Calculated properties

With HISS, we obtain for Fe on Si's site in α-quartz SiO2 (space group P3221) (net spin 5 μB at charge -1 and 4 μB at charge -2) (remark: such values missed their lab check) a vertical emission energy for radiative capture of an electron by the defect in charge state -1 of 0.24 eV, an optical ionization energy (vertical) for electron detrapping from charge -2 of 2.76 eV, a vertical PL energy, valence band hole captured by the defect at q = -2 of 6.22 eV and a vertical photoionisation energy for hole release from charge state -1 of 8.74 eV.
With ωB97X-D3(BJ), we obtain for gaseous RhI3⁻ (quartet, anion of: rhodium triiodide) (remark: a ground state's spin is unsure) a harmonic frequency ω_1 (of 6 modes, lowest first) of 37 cm⁻¹, a harmonic frequency ω_2 (of 6 modes, lowest first) of 38 cm⁻¹, a harmonic frequency ω_3 (of 6 modes, lowest first) of 50 cm⁻¹, a harmonic frequency ω_4 (of 6 modes, lowest first) of 142 cm⁻¹, a harmonic frequency ω_5 (of 6 modes, lowest first) of 216 cm⁻¹ and a harmonic frequency ω_6 (of 6 modes, lowest first) of 217 cm⁻¹.
Calculations on the gas-phase reaction Rh(acac)(C2H4)2 → Rh(C2H4)2 + acac (acac: acetylacetonato) with ωB97M-V//PBE0-D3(BJ) (remark: not checked against measurements; unsure, as CCSD(T) disagrees) yield a bond strength as the dissociation enthalpy at T = 298 K of 351.1 kJ mol⁻¹, a G(products) − G(reactants) at 298 K and 1 bar of 284 kJ mol⁻¹, a G(products) − G(reactants) at 500 K and 1 bar of 238 kJ mol⁻¹ and a G(products) − G(reactants) at 700 K and 1 bar of 192 kJ mol⁻¹.
With transition-state theory on HSE06-D3(BJ)//r²SCAN+rVV10 with a ωB97M-V cluster correction, we obtain for the etch step (*Ge)SiCl3 → *GeCl + SiCl2(g) (SiCl2 leaving; once the site has reacted with 2 Cl2) on Cl-terminated Si0.5Ge0.5(100)-(2×1) with one Cl per dimer atom (at the Si that starts bonded to Cl at 2.07, Cl at 2.07, Cl at 2.08, Cl at 2.69 and Ge at 2.55 Å, whose 2.07 Å bond breaks, whose 2.55 Å bond breaks, 1.22 nm² cell) (remark: r2SCAN+rVV10 missed its lab check on barriers; includes the strain of a crowded layer; one random arrangement of the alloy) a log10 of the barrier-crossing rate constant in s⁻¹ at 25 °C of -6.8, a log10 of the barrier-crossing rate constant in s⁻¹ at 250 °C of 1.8 and a log10 of the barrier-crossing rate constant in s⁻¹ at 600 °C of 6.5.
With r²SCAN+rVV10, we obtain for m-phase ZrO2 (P21/c) with a silicon content of 6.25% of all cations (-2% biaxial strain relative to the polar phase's (111) plane, lowest-energy orientation for this phase, one Zr30Si2O64 SQS cell) (remark: the monoclinic phase is strongly distorted) a mean BEC of Si of 3.92 e, a mean BEC of Zr of 5.31 e and a mean BEC of O of -2.61 e.
Calculations on the initial uptake of bis(acetylacetonato)dicarbonylruthenium after the inhibitor (dimethylamino)trimethylsilane (100 Pa; a full layer wherever it stays) on pristine Ru(0001) compared to a-SiO2 with a surface OH density of 4.1 per nm² (p_precursor = 10 Pa) with transition-state theory on optB88-vdW//r²SCAN+rVV10 (no better than guessing on published processes) (remark: r2SCAN+rVV10 missed its lab check on sticking probabilities; first steps on ideal surfaces, not a film's selectivity; one patch of a glass that a learned potential made; the limits are for a further step that takes 1 s or no time; the slab has a lower form; this approach missed its lab check on selectivity; uptake on Ru(0001) is rough; uptake on SiO2 is rough) yield a lower bound on the uptake rate on Ru(0001) relative to that on SiO2 at 250 °C, as log10 of 21.9 and an upper bound of log_10(r_Ru(0001)/r_SiO2), r = uptake rate, at 250 °C of 23.6.
With scalar-relativistic r²SCAN, we obtain for a neutral Li atom interacting with a neutral Ag atom in vacuum (lowest electronic state found, positive when Ag carries the partial positive charge) an electric dipole moment at an internuclear distance of 0.35 Å of -1.80 D, an electric dipole moment at an internuclear distance of 0.4 Å of -1.91 D, an electric dipole moment at an internuclear distance of 0.45 Å of -2.04 D, an electric dipole moment at an internuclear distance of 0.5 Å of -2.20 D, an electric dipole moment at an internuclear distance of 0.6 Å of -2.78 D and an electric dipole moment at an internuclear distance of 0.7 Å of -3.92 D.
With LAK on r²SCAN geometries, we obtain for an In atom (neighbours O at 2.04, 2.09, 2.10 and 2.10 Å; nearest metal Zn at 3.21 Å; 4.87 Å from the defect) at an O vacancy (charge +1; the missing O was bonded to 1 Ga and 2 Zn; nearest metals Ga at 1.9 Å, Zn at 2.3 Å, Zn at 2.3 Å, Zn at 3.1 Å and In at 3.7 Å) in amorphous InGaZnO4 of low density (5.24 g/cm³) (remark: not checked against measurements; a learned potential made the glass; the isotropic part lacks core polarization; this form is never the stable one in HSE06) a ¹¹⁵In Fermi contact hyperfine coupling of 46.2 MHz, a ¹¹⁵In hyperfine coupling tensor principal component (smallest in magnitude) of 45.2 MHz, an intermediate-magnitude principal value of the ¹¹⁵In hyperfine tensor of 45.5 MHz and a ¹¹⁵In A-tensor principal value (largest by absolute value) of 47.7 MHz.
With r²SCAN-D4//ωB97X-D3(BJ), we obtain for the gas-phase dissociation Ta(NEt)Cl3 → TaCl3 + NEt (remark: not checked against measurements; a ground state's spin is unsure) a bond dissociation energy D_0 of 6.04 eV.
Calculations on Si–N bond cleavage in Si(OH)3-NH2 (a silicon nitride cluster model) by OH⁻ with N(CH3)4⁺ in aqueous solution (reactants plus 3 explicit H2O, preformed etchant complex conc. 1 M, associative mechanism) with r²SCAN-D4/SMD//B3LYP-D4 (remark: this method missed its lab check; ωB97M-V's Si-N barriers are far below those from measured etch rates) yield a largest free energy barrier at 25 °C measured from the reactants or any preceding minimum of 52.2 kJ mol⁻¹ and a log10 of the reaction rate per bond in 1/s from the Eyring equation at 25 °C with the preassociated etchant complex at 1 M of 3.7.
Calculations on a neutral N atom interacting with a neutral Zr atom in vacuum (state: lowest found, energy reference: free atoms) with scalar-relativistic LDA (remark: not checked against measurements) yield an interatomic potential at 0.15 Å of 9273.3 eV, an interatomic potential at 0.2 Å of 5425.2 eV, an interatomic potential at 0.25 Å of 3488.1 eV, an interatomic potential at 0.3 Å of 2305.2 eV, an interatomic potential at 0.35 Å of 1570.1 eV and an interatomic potential at 0.4 Å of 1103.0 eV.
Calculations on the recoil ejection of Re from the surface of clean (0001)-oriented rhenium surface (kick along the outward normal to the Re atom, which has 9 Re-Re bonds to the surface and is outermost, 0.79 nm² cell at 0 K) with PBEsol on r²SCAN geometries (remark: the same calculation in r2SCAN missed its lab check on differences between elements' cohesive energies) yield a neutral Re removal energy at frozen geometry of 11.77 eV.
With DFT-LDA, we obtain for wurtzite AlN with 8.33% Be and 8.33% Hf on the cation sublattice (zero stress, one Al40Be4Hf4N48 special quasirandom structure (SQS)) (remark: the same calculation in HSE06 missed its lab check) a theoretical band-gap energy (counting any defect levels) of 2.79 eV.
Calculations on an unsupported 5-cation-layer HfO2 (-111) slab cleaved from the monoclinic P21/c phase (clean surface, 1×2 supercell) with r²SCAN+rVV10 (remark: not checked against measurements) yield a layer-averaged bond length for cation layer 1 (layer 1 outermost, both faces averaged) of 2.106 angstrom, a layer-averaged bond length for cation layer 2 (layer 1 outermost, both faces averaged) of 2.125 angstrom and a layer-averaged bond length for cation layer 3 (layer 1 outermost, both faces averaged) of 2.124 angstrom.
Calculations on the MnP-type RhSi(011) slab in which one Rh atom 3.3 Å below the Si-terminated surface is replaced by Br (cell edges b₀ < a₀ < c₀) with BEEF-vdW on rescaled rev-vdW-DF2 geometries (remark: the same calculation in rev-vdW-DF2 missed its lab check on pure metals; a whole plane shifted sideways, so it may depend on the slab's size; metastable, as a structure with a displaced host atom lies lower) yield an E_sub (Br from HBr(g) − ½H2(g), Rh to Rh(s)) of 5.01 eV.
Calculations on brittle cleavage parallel to the (11-22) crystallographic plane of N1 Ta1 (space group P-6m2) (WC structure, interlayer spacing of 1.03 Å at the cut, mixed Ta/N termination on both faces) with DFT (r2SCAN) yield an unrelaxed E_sep (opening δ = 0.15 Å) of 0.293 J/m2, an unrelaxed E_sep (opening δ = 0.3 Å) of 0.976 J/m2, an unrelaxed E_sep (opening δ = 0.45 Å) of 1.833 J/m2, an unrelaxed E_sep (opening δ = 0.51 Å) of 2.192 J/m2, an unrelaxed E_sep (opening δ = 0.6 Å) of 2.729 J/m2 and an unrelaxed E_sep (opening δ = 0.8 Å) of 3.849 J/m2.